First-principles data

Ti6GaSn2 (space group P31m), neutral Sn interstitial, 27-atom cell, from the pure elements | DFT-LDA (remark: doubtful: it includes the strain energy of another functional's geometry) | ΔEf 2.86 eV
(1 0 0) NbTlNa2O4 surface (space group I-42m, #121), 8.8-Å-thick slab | DFT (PBEsol) | E_vac − E_CBM 3.60 eV